Computed values

a collision-limit estimate on r²SCAN-D4//PBE0-D3(BJ) run on the gas-phase reaction Bi(tBu)3 → Bi(tBu)2 + tBu (remark: not checked against measurements) finished: log10 of the upper-bound first-order rate constant (s⁻¹) in the high-pressure limit at 200 °C = 5.8, log10 of the upper-bound first-order rate constant (s⁻¹) in the high-pressure limit at 300 °C = 8.5, log10 of the upper-bound first-order rate constant (s⁻¹) in the high-pressure limit at 400 °C = 10.3
a collision-limit estimate on ωB97M-V//PBE0-D3(BJ) run on gas-phase reaction SiMe3(nBu) → SiMe3 + nBu (remark: not checked against measurements) finished: log10 of the upper-bound first-order rate constant (s⁻¹) in the high-pressure limit at 200 °C = -21.7, log10 of the upper-bound first-order rate constant (s⁻¹) in the high-pressure limit at 300 °C = -14.4, log10 of the upper-bound first-order rate constant (s⁻¹) in the high-pressure limit at 400 °C = -9.2
a collision-limit estimate on PBE0-D3(BJ) run on gas-phase reaction ReO3Me → ReO2Me + O (remark: not checked against measurements; a ground state's spin is unsure) finished: log10 of the upper-bound first-order rate constant (s⁻¹) in the high-pressure limit at 200 °C = -51.8, log10 of the upper-bound first-order rate constant (s⁻¹) in the high-pressure limit at 300 °C = -39.6, log10 of the upper-bound first-order rate constant (s⁻¹) in the high-pressure limit at 400 °C = -31.0
a collision-limit estimate on CCSD(T)//PBE0-D3(BJ) run on gas-phase reaction Si(NMe2)3(OiPr) → Si(NMe2)3 + OiPr (remark: not checked against measurements) finished: log10 of the upper-bound first-order rate constant (s⁻¹) in the high-pressure limit at 200 °C = -36.5, log10 of the upper-bound first-order rate constant (s⁻¹) in the high-pressure limit at 300 °C = -26.4, log10 of the upper-bound first-order rate constant (s⁻¹) in the high-pressure limit at 400 °C = -19.4
a collision-limit estimate on PBE0-D3(BJ) run on gas-phase reaction SiH3(NSi2H6) → SiH2(NSi2H6) + H, NSi2H6: disilylamido (remark: not checked against measurements) finished: log10 of the upper-bound first-order rate constant (s⁻¹) in the high-pressure limit at 200 °C = -22.4, log10 of the upper-bound first-order rate constant (s⁻¹) in the high-pressure limit at 300 °C = -15.4, log10 of the upper-bound first-order rate constant (s⁻¹) in the high-pressure limit at 400 °C = -10.5
a collision-limit estimate on ωB97M(2)//PBE0-D3(BJ) run on gas-phase reaction GeCl2(thf) → GeCl2 + THF, thf: tetrahydrofuran (remark: not checked against measurements) finished: log10 of the upper-bound first-order rate constant (s⁻¹) in the high-pressure limit at 200 °C = 9.7, log10 of the upper-bound first-order rate constant (s⁻¹) in the high-pressure limit at 300 °C = 11.2, log10 of the upper-bound first-order rate constant (s⁻¹) in the high-pressure limit at 400 °C = 12.3
a collision-limit estimate on ωB97M-V//PBE0-D3(BJ) run on the gas-phase reaction YCp2F → YCp2 + F (remark: not checked against measurements) finished: log10 of the upper-bound first-order rate constant (s⁻¹) in the high-pressure limit at 200 °C = -57.1, log10 of the upper-bound first-order rate constant (s⁻¹) in the high-pressure limit at 300 °C = -44.3, log10 of the upper-bound first-order rate constant (s⁻¹) in the high-pressure limit at 400 °C = -35.2
a collision-limit estimate on CCSD(T)//PBE0-D3(BJ) run on the gas-phase reaction CH3Br → CH3 + Br (remark: not checked against measurements) finished: log10 of the upper-bound first-order rate constant (s⁻¹) in the high-pressure limit at 200 °C = -15.1, log10 of the upper-bound first-order rate constant (s⁻¹) in the high-pressure limit at 300 °C = -9.6, log10 of the upper-bound first-order rate constant (s⁻¹) in the high-pressure limit at 400 °C = -5.7
a collision-limit estimate on CCSD(T)//PBE0-D3(BJ) run on gas-phase reaction BH2Et → BHEt + H (remark: not checked against measurements) finished: log10 of the upper-bound first-order rate constant (s⁻¹) in the high-pressure limit at 200 °C = -31.1, log10 of the upper-bound first-order rate constant (s⁻¹) in the high-pressure limit at 300 °C = -22.7, log10 of the upper-bound first-order rate constant (s⁻¹) in the high-pressure limit at 400 °C = -16.8
a collision-limit estimate on ωB97M-V//PBE0-D3(BJ) run on gas-phase reaction Mo(nPr)F5 → MoF5 + nPr (remark: not checked against measurements) finished: log10 of the upper-bound first-order rate constant (s⁻¹) in the high-pressure limit at 200 °C = 9.6, log10 of the upper-bound first-order rate constant (s⁻¹) in the high-pressure limit at 300 °C = 11.5, log10 of the upper-bound first-order rate constant (s⁻¹) in the high-pressure limit at 400 °C = 12.8
a collision-limit estimate on PBE0-D3(BJ) run on the gas-phase reaction TiCpCl3 → TiCl3 + Cp (remark: not checked against measurements) finished: log10 of the upper-bound first-order rate constant (s⁻¹) in the high-pressure limit at 200 °C = -12.1, log10 of the upper-bound first-order rate constant (s⁻¹) in the high-pressure limit at 300 °C = -6.4, log10 of the upper-bound first-order rate constant (s⁻¹) in the high-pressure limit at 400 °C = -2.4
a collision-limit estimate on ωB97M-V//PBE0-D3(BJ) run on the gas-phase reaction Ru(iPr-amd)2(CO)2 → Ru(iPr-amd)2(CO) + CO, iPr-amd: N,N'-diisopropylacetamidinato (remark: not checked against measurements) finished: log10 of the upper-bound first-order rate constant (s⁻¹) in the high-pressure limit at 200 °C = -0.6, log10 of the upper-bound first-order rate constant (s⁻¹) in the high-pressure limit at 300 °C = 2.9, log10 of the upper-bound first-order rate constant (s⁻¹) in the high-pressure limit at 400 °C = 5.2